r²SCAN predicts that γ′-Ni<sub>4</sub>N (remark: without LO-TO splitting) has a top zone-centre optical mode of 577 cm-1.
PET-OMAD-S (machine-learned potential) predicts that Hf<sub>5</sub>Zr<sub>2</sub>C<sub>7</sub> [C2/m, No. 12] has a wavenumber of the lowest-lying optical phonon at the Brillouin zone centre (negative if imaginary) of 100.2 cm-1.
rigid-ion Morse (force field) predicts that Mg<sub>4</sub>Zn<sub>3</sub>O<sub>7</sub> [R3m, No. 160] has a bulk modulus K of 177 GPa.
GW (G₀W₀@PBE) gives Al3PAs2 [Imm2] (+2% uniaxial strain along [100], other dimensions held) a calculated band gap E<sub>g</sub> of 2.08 eV.
vdW-DF gives Sn2Si3CGe4 [Imm2] (+2% biaxial strain in the (001) plane) a volume per atom of 24.3 Å³ per atom.
PET-OMat-S (machine-learned potential) gives Ru<sub>4</sub>GeSi<sub>3</sub> [R3, No. 146] a wavenumber of the lowest-lying optical phonon at the Brillouin zone centre (negative if imaginary) of 135.5 cm-1.
GGA-PBEsol gives Si<sub>3</sub>Ge<sub>2</sub>Sn [P3m1, No. 156] (+1.2% biaxial strain in the (0001) plane) a calculated band gap E<sub>g</sub> of 0.00 eV.
PBEsol+D3(BJ) predicts that Ga<sub>3</sub>Se<sub>2</sub>S [Cm, No. 8] has a hole conductivity effective mass (directional harmonic mean) of 0.251 m0.
GGA-PBEsol gives a sheet of HfSeTe (+3% biaxial strain in its plane) (remark: without LO-TO splitting) a top zone-centre optical mode of 198 cm-1.
RPBE gives ZrMoN<sub>2</sub> [P-6m2, No. 187] (+3% shear strain between [1-100] and [11-20]) a calculated band gap E<sub>g</sub> of 0.00 eV.
GGA-PBEsol gives Fe<sub>4</sub>Ni [Fmmm, No. 69] (+2% biaxial strain in the (001) plane) a longest Ni–X distance (X = first-shell neighbor) of 2.461 angstrom and a strain perpendicular to the (001) plane of -1.627 %.
rVV10 predicts that WO3 [Pm-3m] (+1.5% biaxial strain in the (110) plane) (remark: doubtful) has a hole conductivity effective mass (directional harmonic mean) of 1.782 m0.
GGA-PBEsol gives YLaCl<sub>6</sub> [P-6, No. 174] (+3% biaxial strain in the (0001) plane) a m<sub>e</sub>* of 2.28 m0.
PW91 predicts that HfWO<sub>5</sub> [Amm2, No. 38] (remark: doubtful: it includes the strain energy of another functional's geometry) has an E<sub>form</sub> of -2.76 eV/atom.
HSE06@PBE gives InGa<sub>5</sub>N<sub>6</sub> [P3m1, No. 156] (+3% biaxial strain in the (0001) plane) a calculated band gap E<sub>g</sub> of 1.89 eV.
GGA-PBEsol gives MgScPtSi [P6<sub>3</sub>mc, No. 186] (-1.5% uniaxial strain along [1-100]) a density of states within about 0.2 eV of the Fermi energy of 0.309 states/eV per atom, a strain energy of 2.275 meV/atom and a uniaxial stress σ (positive in tension) of -2.778 GPa.